{"formula": "amorphous InGaZnO_x (In/Ga/Zn molar ratio 5/1/6)", "case": "O atom (neighbours Zn at 1.90 Å (which has 4 O), Zn at 1.91 Å (4 O), Zn at 1.98 Å (4 O)), pristine, quenched model 3", "xc": "LAK ΔSCF on r²SCAN geometries", "remark": "not checked against measurements; a learned potential made the glass", "O 1s chemical shift in binding energy, referenced to the average of all O sites in the defect-free film [eV]": 0.15}
{"formula": "Al₂O₃ on (001) germanium", "case": "O atom (bonded to 3 Al at 1.76 to 1.89 Å; 4.9 Å into the amorphous Al2O3 from the interface) in a stack", "xc": "PBEsol ΔSCF on HSE06 geometries", "remark": "atoms' shifts narrowly missed their lab check; one small model of the interface", "oxygen 1s binding energy minus its average over the interior of the amorphous Al₂O₃ layer [eV]": 0.09, "initial-state O 1s CLS (vs. a-Al₂O₃ interior average) [eV]": 0.05, "final-state contribution to the O 1s core-level shift relative to the mean line inside the amorphous Al₂O₃ [eV]": 0.04}
{"formula": "amorphous InGaZnO4 of low density (4.75 g/cm³)", "case": "O atom (neighbours Ga at 1.85 Å (which has 5 O), Zn at 1.88 Å (4 O), In at 2.09 Å (5 O); 2.77 Å from the defect) at an O vacancy holding one H (charge -1; as H on metal; the missing O was bonded to 2 In and 1 Ga; nearest metals Ga at 1.9 Å, In at 2.0 Å, In at 2.2 Å, Zn at 3.3 Å and Zn at 3.4 Å)", "xc": "r²SCAN ΔSCF", "remark": "not checked against measurements; a learned potential made the glass; the structure isn't a minimum in HSE06; metals trap two of the electrons, and in HSE06 such forms are almost never as stable as charge +1; without the cell's charged background, about 0.2 eV higher per unit of positive charge", "O 1s chemical shift in binding energy, referenced to the average of all O sites in the defect-free film [eV]": -0.64}
{"formula": "Al₂O₃ on (0001)-oriented Al₀.₂₅Ga₀.₇₅N", "case": "O atom (bonded to 3 Al at 1.76 to 1.93 Å; 4.4 Å from the defect's centre; 1.4 Å into the amorphous Al2O3 from the interface at the N face (000-1) of Al0.25Ga0.75N) at an O vacancy (charge +2; 1.1 Å into the amorphous Al2O3 from the interface at the N face (000-1) of Al0.25Ga0.75N) in a stack", "xc": "HSE06 ΔSCF", "remark": "atoms' shifts narrowly missed their lab check; one small model of the interface; the glass has partly ordered; includes a wider rearrangement of the stack; not converged with the cell's size", "O 1s core-electron binding energy shift (ΔCEBE), zeroed at the interior average of the amorphous Al₂O₃ film without the defect [eV]": 0.33}
{"formula": "orthorhombic Hf0.5Zr0.5O2 between TiN(111) electrodes with 5.6 more O per nm²", "case": "O atom (bonded to 3 Ti at 2.05 to 2.36 Å and 1 Hf at 2.08 Å; 2.1 Å from the defect's centre; 1.3 Å outside the electrode's outer plane that the polarization points towards) at interstitial H (2.5 Å into the orthorhombic Hf0.5Zr0.5O2 from the electrode's outer plane that the polarization points towards) in a stack", "xc": "r²SCAN ΔSCF", "remark": "atoms' shifts narrowly missed their lab check; one small model of the interface; the oxide has a head-to-head domain wall; the shift's zero is unsure by a few tenths of an eV", "core-level O 1s binding-energy shift (relative to the mean line 3 to 5.5 Å from the metal in the orthorhombic Hf0.5Zr0.5O2 without the defect) [eV]": -0.34}
{"formula": "MgO (magnesia)", "case": "Ga replacing Mg, charge -1, atom: O with 5 Mg at 1.95 to 2.11 Å and 1 Ga at 2.32 Å, 2.3 Å from the defect", "xc": "HSE06 ΔSCF on r²SCAN geometries", "remark": "such values missed their lab check", "ΔBE(O 1s) vs. defect-free bulk [eV]": -1.25}
{"formula": "bare RuAl(110)", "case": "O atom (bonded to Al and 2 Ru of the surface) of adsorbed atomic O, coverage 1.00 per nm²", "xc": "RPBE ΔSCF on r²SCAN+rVV10 geometries", "remark": "not checked against measurements", "oxygen 1s core-electron binding energy shift (ΔCEBE) from O bonded to 2 H in gaseous H₂O, after addition of the work function of the surface without adsorbate [eV]": -5.42}
{"formula": "amorphous InGaZnO_x (In/Ga/Zn molar ratio 2/1/3)", "case": "O atom (neighbours Ga at 1.86 Å (which has 4 O), Zn at 2.02 Å (4 O), Zn at 2.04 Å (4 O), In at 2.20 Å (5 O)), pristine, quenched model 2", "xc": "LAK ΔSCF on r²SCAN geometries", "remark": "not checked against measurements; a learned potential made the glass", "O 1s chemical shift in binding energy, referenced to the average of all O sites in the defect-free film [eV]": 0.76}
{"formula": "amorphous InGaZnO_x (In/Ga/Zn molar ratio 1/3/2)", "case": "O atom (neighbours Ga at 1.81 Å (which has 4 O), Zn at 1.93 Å (4 O), In at 2.09 Å (5 O)), pristine, quenched model 4", "xc": "HSE06 ΔSCF on r²SCAN geometries", "remark": "not checked against measurements; a learned potential made the glass", "O 1s chemical shift in binding energy, referenced to the average of all O sites in the defect-free film [eV]": -0.24}
{"formula": "OH-terminated α-cristobalite SiO₂(101) bearing 4.9 single Si–OH groups per square nanometer", "case": "O atom (in C3H7Cl2HfO; bonded to C and Hf) of the adsorbed product of the step O-HfCl3* + iPrOH → O-HfCl2(OiPr)* + HCl (earlier: HfCl4 binds at O-H and loses Cl as HCl), at a coverage of 0.61/nm²", "xc": "HSE06 ΔSCF on r²SCAN+rVV10 geometries", "remark": "not checked against measurements; the product may have lower forms", "core-level O 1s binding-energy shift (relative to O bonded to H and C in gaseous iPrOH) [eV]": -1.54}
{"formula": "amorphous In-Ga-Zn oxide (In:Ga:Zn = 4:2:3)", "case": "O atom (neighbours Ga at 1.82 Å (which has 4 O), Ga at 1.96 Å (5 O), In at 2.09 Å (5 O)), defect-free, quenched sample 5", "xc": "HSE06 ΔSCF on r²SCAN geometries", "remark": "not checked against measurements; a learned potential made the glass", "O 1s chemical shift in binding energy, referenced to the average of all O sites in the defect-free film [eV]": 0.22}
{"formula": "amorphous In-Ga-O with In:Ga = 1:2", "case": "O atom (neighbours Ga at 2.03 Å (which has 5 O), In at 2.08 Å (5 O), In at 2.11 Å (6 O), Ga at 2.12 Å (6 O)), pristine, quenched model 2", "xc": "r²SCAN ΔSCF", "remark": "not checked against measurements; a learned potential made the glass", "O 1s chemical shift in binding energy, referenced to the average of all O sites in the defect-free film [eV]": -0.59}
{"formula": "amorphous In-Zn-O with In:Zn = 5:1", "case": "O atom (of a hydroxyl; neighbours Zn at 2.01 Å (which has 4 O), In at 2.12 Å (5 O); H at 0.971 Å; 0.97 Å from the defect) at interstitial H (charge -1; as a hydroxyl; nearest metals Zn at 2.4 Å, Zn at 2.5 Å, In at 2.7 Å, In at 2.7 Å and In at 3.5 Å)", "xc": "HSE06 ΔSCF on r²SCAN geometries", "remark": "a learned potential made the glass; it may ionize in a larger cell; metals trap two of the electrons, and in HSE06 such forms are almost never as stable as charge +1; includes a lasting rearrangement of the glass; without the cell's charged background, about 0.2 eV higher per unit of positive charge", "O 1s chemical shift in binding energy, referenced to the average of all O sites in the defect-free film [eV]": 1.37}
{"formula": "amorphous HfO2 on amorphous InGaZnO4", "case": "O atom (bonded to 1 Ga at 1.83 Å and 2 In at 2.02 to 2.21 Å; 2.8 Å from the defect's centre; 5.1 Å into the amorphous InGaZnO4 from the interface) at an O vacancy (charge +2; 5.2 Å into the amorphous InGaZnO4 from the interface) in a stack", "xc": "PBEsol ΔSCF on HSE06 geometries", "remark": "atoms' shifts narrowly missed their lab check; one small model of the interface; includes a wider rearrangement of the stack; atoms move off their sites", "O 1s core-electron binding energy shift (ΔCEBE), zeroed at the interior average of the amorphous InGaZnO₄ film without the defect [eV]": 0.10, "initial-state term of the O 1s XPS chemical shift, measured from the mean peak position within the amorphous InGaZnO₄ layer of the model without the defect [eV]": 0.11, "O 1s final-state shift, referenced to the mean peak position in the interior of the pristine amorphous InGaZnO₄ [eV]": -0.01}
{"formula": "amorphous Al₂O₃ with 7.2 OH groups/nm²", "case": "O atom (bonded to C, and to Al of the surface; accepting an H bond from O) of intact adsorbed acetylacetone (enol), at a coverage of 0.90/nm²", "xc": "r²SCAN ΔSCF on r²SCAN+rVV10 geometries", "remark": "not checked against measurements; one small patch, and a learned potential made the glass; the surface is metastable, as it has a lower form", "O 1s CLS w.r.t. the C-bound O site of gas-phase H(acac) [eV]": 0.74, "initial-state part of the O 1s shift (relative to O bonded to C in gaseous Hacac) [eV]": 1.58, "final-state (screening) part of the O 1s shift (relative to O bonded to C in gaseous Hacac) [eV]": -0.84}
{"formula": "a-Al₂O₃-coated a-SiO₂", "case": "O atom (bonded to 2 Al at 1.71 to 1.76 Å with an angle of 128°; 3.6 Å from the defect's centre; 3.6 Å into the amorphous Al2O3 from the interface) at an O vacancy (charge -2; 4.4 Å into the amorphous Al2O3 from the interface) in a stack", "xc": "HSE06 ΔSCF", "remark": "atoms' shifts narrowly missed their lab check; one small model of the interface; includes a wider rearrangement of the stack", "O 1s core-electron binding energy shift (ΔCEBE), zeroed at the interior average of the amorphous Al₂O₃ film without the defect [eV]": -2.40}
{"formula": "amorphous InGaZnO_x (In/Ga/Zn molar ratio 3/1/1)", "case": "O atom (of a hydroxyl; neighbours Ga at 1.85 Å (which has 4 O), In at 2.10 Å (5 O); H at 0.997 Å; 1.0 Å from the defect) at interstitial H (charge -1; as a hydroxyl; nearest metals Ga at 2.5 Å, In at 2.7 Å, In at 3.0 Å, In at 3.0 Å and In at 3.3 Å)", "xc": "HSE06 ΔSCF on r²SCAN geometries", "remark": "a learned potential made the glass; it may ionize in a larger cell; metals trap two of the electrons, and in HSE06 such forms are almost never as stable as charge +1; includes a lasting rearrangement of the glass; without the cell's charged background, about 0.2 eV higher per unit of positive charge", "O 1s chemical shift in binding energy, referenced to the average of all O sites in the defect-free film [eV]": 1.71}
{"formula": "amorphous Ga-Zn-O with Ga:Zn = 2:1", "case": "O atom (neighbours Ga at 1.80 Å (which has 4 O), Ga at 1.85 Å (4 O), Zn at 2.00 Å (4 O); 3.36 Å from the defect) at an O vacancy (charge +2; the missing O was bonded to 2 Ga and 1 Zn; nearest metals Zn at 2.6 Å, Ga at 2.9 Å, Ga at 3.0 Å, Ga at 3.1 Å and Ga at 3.2 Å)", "xc": "LAK ΔSCF on r²SCAN geometries", "remark": "not checked against measurements; a learned potential made the glass; without the cell's charged background, about 0.2 eV higher per unit of positive charge", "O 1s chemical shift in binding energy, referenced to the average of all O sites in the defect-free film [eV]": 0.10}
{"formula": "ZrO₂ (monoclinic, (001) orientation) on SiO₂ (amorphous)", "case": "O atom (bonded to 2 Si at 1.69 Å and 1 Zr at 2.37 Å; 0.5 Å into the amorphous SiO2 from the interface) in a stack", "xc": "PBEsol ΔSCF on HSE06 geometries", "remark": "atoms' shifts narrowly missed their lab check; one small model of the interface; includes this model's interface dipole", "O 1s XPS chemical shift from the mean line in the interior of the monoclinic ZrO₂ layer [eV]": 2.08, "initial-state part of the O 1s shift (relative to the mean line inside the monoclinic ZrO2) [eV]": 0.97, "final-state (screening) part of the O 1s shift (relative to the mean line inside the monoclinic ZrO2) [eV]": 1.11}
{"formula": "amorphous HfO2 on amorphous In2O3", "case": "O atom (bonded to 2 In at 2.19 to 2.22 Å and 2 Hf at 2.28 to 2.35 Å; 0.3 Å into the amorphous In2O3 from the interface) in a stack", "xc": "PBEsol ΔSCF on HSE06 geometries", "remark": "atoms' shifts narrowly missed their lab check; one small model of the interface", "oxygen 1s binding energy minus its average over the interior of the amorphous In₂O₃ layer [eV]": 0.30, "initial-state O 1s CLS (vs. a-In₂O₃ interior average) [eV]": 0.24, "final-state contribution to the O 1s core-level shift relative to the mean line inside the amorphous In₂O₃ [eV]": 0.06}
{"formula": "ZnO (zinc(II) oxide)", "case": "Li–Al defect pair (Li_Zn–Al_Zn), charge 0, atom: O with 1 Al at 1.76 Å, 2 Zn at 1.99 Å and 1 Li at 2.10 Å, 1.8 Å from the defect", "xc": "HSE06 ΔSCF on r²SCAN geometries", "remark": "such values missed their lab check", "ΔBE(O 1s) vs. defect-free bulk [eV]": 0.17}
{"formula": "amorphous In-Zn oxide (In:Zn = 2:1)", "case": "O atom (neighbours Zn at 1.93 Å (which has 4 O), In at 2.10 Å (5 O), In at 2.11 Å (4 O); 2.45 Å from the defect) at interstitial H (charge -1; as H on metal; nearest metals Zn at 1.7 Å, In at 2.0 Å, Zn at 2.7 Å, In at 2.8 Å and In at 3.2 Å)", "xc": "r²SCAN ΔSCF", "remark": "not checked against measurements; a learned potential made the glass; usually not the lowest form at this charge; without the cell's charged background, about 0.2 eV higher per unit of positive charge", "O 1s chemical shift in binding energy, referenced to the average of all O sites in the defect-free film [eV]": -0.37}
{"formula": "tetragonal strontium titanium oxide", "case": "vacant Ti site, charge -4, atom: O with 1 Ti at 1.78 Å and 4 Sr at 2.58 to 2.66 Å, 2.1 Å from the defect", "xc": "PBEsol ΔSCF on r²SCAN geometries", "remark": "such values missed their lab check", "O 1s binding energy shift with respect to the corresponding site in the pristine bulk [eV]": -0.47, "O 1s core-level binding energy shift relative to the average over O sites in the perfect crystal [eV]": -0.46}
{"formula": "sinoite (disilicon dinitride oxide)", "case": "H–H defect pair (Hᵢ–Hᵢ), charge 0, atom: O with 2 Si at 1.62 Å, 2.3 Å from the defect", "xc": "HSE06 ΔSCF on r²SCAN geometries", "remark": "such values missed their lab check", "ΔBE(O 1s) vs. defect-free bulk [eV]": -0.11}
{"formula": "amorphous In-Ga-Zn oxide (In:Ga:Zn = 1:2:1)", "case": "O atom (neighbours Ga at 1.88 Å (which has 4 O), Ga at 1.94 Å (4 O), In at 2.16 Å (5 O), Zn at 2.29 Å (4 O); 2.33 Å from the defect) at an O vacancy (charge +2; the missing O was bonded to 2 Ga and 1 Zn; nearest metals Zn at 2.2 Å, Ga at 2.3 Å, Ga at 2.3 Å, Ga at 3.0 Å and Ga at 3.2 Å)", "xc": "HSE06 ΔSCF on r²SCAN geometries", "remark": "not checked against measurements; a learned potential made the glass; without the cell's charged background, about 0.2 eV higher per unit of positive charge", "O 1s chemical shift in binding energy, referenced to the average of all O sites in the defect-free film [eV]": 0.99}
{"formula": "SiO2 on relaxed Si0.5Ge0.5(001)", "case": "O atom (bonded to 2 Si at 1.60 to 1.63 Å with an angle of 135°; 3.4 Å from the defect's centre; 1.6 Å into the amorphous SiO2 from the interface) at a Ge dangling bond (backed by two Si and one Ge) (charge 0; spin moment 1 μB; 0.5 Å into the Si0.5Ge0.5 from the interface) in a stack", "xc": "r²SCAN ΔSCF on HSE06 geometries", "remark": "atoms' shifts narrowly missed their lab check; one small model of the interface; the alloy is an ordered stand-in; the mean of any spin-split line", "O 1s core-electron binding energy shift (ΔCEBE), zeroed at the interior average of the amorphous SiO₂ film without the defect [eV]": -0.83}
{"formula": "Al₂O₃ on (001) silicon", "case": "O atom (bonded to 1 Si at 1.68 Å and 2 Al at 1.84 to 2.10 Å; 1.8 Å from the defect's centre; 1.2 Å into the amorphous Al2O3 from the interface) at an O vacancy (charge 0; 0.2 Å into the amorphous Al2O3 from the interface) in a stack", "xc": "r²SCAN ΔSCF on HSE06 geometries", "remark": "atoms' shifts narrowly missed their lab check; one small model of the interface; includes a wider rearrangement of the stack", "ΔBE (O 1s, same atom, with defect minus without) [eV]": -0.50}
{"formula": "anatase TiO2", "sg": "I41/amd", "case": "Al on Ti's site next to a vacancy of O, charge +1, atom: O with 1 Al at 1.85 Å and 2 Ti at 1.92 Å, 1.9 Å from the defect", "xc": "PBEsol ΔSCF on r²SCAN geometries", "remark": "such values missed their lab check; HSE06 may give another structure", "ΔBE(O 1s) vs. defect-free bulk [eV]": 0.10}
{"formula": "SiO₂ on (001) silicon", "case": "O atom (bonded to 3 Si at 1.76 to 1.85 Å; 1.8 Å from the defect's centre; 4.3 Å into the amorphous SiO2 from the interface) at a Si dangling bond (backed by three O) (charge +1; 3.4 Å into the amorphous SiO2 from the interface) in a stack", "xc": "HSE06 ΔSCF", "remark": "atoms' shifts narrowly missed their lab check; one small model of the interface", "O 1s core-electron binding energy shift (ΔCEBE), zeroed at the interior average of the amorphous SiO₂ film without the defect [eV]": 2.76}
{"formula": "C-type yttrium(III) oxide", "case": "Sb replacing Y, charge -2, on the Y site with 6 O at 2.25 to 2.33 Å, atom: O with 3 Y at 2.12 to 2.22 Å, 3.4 Å from the defect", "xc": "PBEsol ΔSCF on r²SCAN geometries", "remark": "such values missed their lab check", "ΔBE(O 1s) vs. defect-free bulk [eV]": -1.25}
{"formula": "InP (indium(III) phosphide)", "case": "O at an interstitial site, charge 0, atom: O with 1 P at 1.58 Å and 1 In at 2.09 Å, part of the defect", "xc": "HSE06 ΔSCF on r²SCAN geometries", "remark": "such values missed their lab check; one k-point can split like atoms by about 0.3 eV", "O 1s core-level binding energy shift relative to substitutional O on the P site in charge state +1 [eV]": -0.60}
{"formula": "Ru(0001)-(2×2) with 0.25 ML of O in hcp sites", "case": "O atom (in C7H5O2Ru; bonded to C, and to Ru of the surface; one of 2 alike) of reacted RuCpEt(CO)2 (split into C7H5O2Ru (on Ru) and C2H5 (on Ru)), at a coverage of 0.99/nm²", "xc": "PBEsol ΔSCF on r²SCAN+rVV10 geometries", "remark": "not checked against measurements; other products may be lower", "core-level O 1s binding-energy shift (relative to O bonded to C in gaseous RuCpEt(CO)2, after adding the adsorbate-free surface's work function) [eV]": -2.21}